{"formula": "WMoSi4", "sg": "P4/mmm", "case": "neutral Mo vacancy, 24-atom cell, from the pure elements", "xc": "PW91", "remark": "doubtful: it includes the strain energy of another functional's geometry", "formation energy [eV]": 3.78}
{"formula": "ytterbium dihydride", "sg": "Pnma", "case": "(100) facet, thickness t = 11.3 Å", "xc": "PBEsol", "distance between the film's outermost nuclei [Å]": 10.55, "shortest distance between two atoms [Å]": 2.125}